crystal; space group; system; functional; remark; E_form [eV]
Sr2Pt4Ga3Sb; P-4m2; neutral Sb-on-Ga antisite (4-fold site), 30-atom cell, from the pure elements; r²SCAN+rVV10; doubtful: it includes the strain energy of another functional's geometry; 0.50
Mn2Cl2BrI; Cm; neutral I vacancy, 24-atom cell, from the pure elements; r²SCAN+rVV10; -; 3.27
Zn7Au4Ca3; P-1; neutral zinc-on-gold antisite defect (5-fold site), 28-atom host supercell, chemical potentials taken from the elemental phases; PET-MAD-S 1.6 (machine-learned potential); -; 0.85
Al4NiPt3; P4/mmm; neutral platinum vacancy (14-fold site), 32-atom host supercell, chemical potentials taken from the elemental phases; r²SCAN+rVV10; -; 1.15
W3Ti2Hf3C4; P3m1; neutral hafnium vacancy (site 2 of 3), 48-atom host supercell, chemical potentials taken from the elemental phases; PBEsol; -; 4.74
MgCd2ZnO4; P2/m; neutral O vacancy (next to 3 Cd, 1 Mg and 2 Zn), 32-atom cell, from the pure elements; SevenNet-l3i5 (machine-learned potential); -; 2.90
PtIr3Ge4; Pm; neutral iridium vacancy (site 1 of 3), 32-atom host supercell, chemical potentials taken from the elemental phases; vdW-DF-C09; doubtful: it includes the strain energy of another functional's geometry; 0.70
Ga4Al4N7P; Cm; neutral Ga vacancy (site 2 of 4), 32-atom cell, from the pure elements; r²SCAN+D3(BJ)-ATM; -; 5.99
LaZrGe; P4/nmm; neutral Zr vacancy, 24-atom cell, from the pure elements; r²SCAN+SOC; doubtful: it includes the strain energy of another functional's geometry; 1.63
Ir3Ru; C2/m; neutral ruthenium-on-iridium antisite defect (site 3 of 3), Ir-rich environment, 32 atoms per supercell; HSE06; doubtful: it includes the strain energy of another functional's geometry; 0.15
Pd3ScCa2As4; P-4m2; neutral arsenic vacancy (site 2 of 3), 40-atom host supercell, chemical potentials taken from the elemental phases; r²SCAN+SOC; doubtful: it includes the strain energy of another functional's geometry; 0.39
YLaS2; R-3m; neutral lanthanum vacancy, 28-atom host supercell, chemical potentials taken from the elemental phases; r²SCAN+SOC; -; 1.76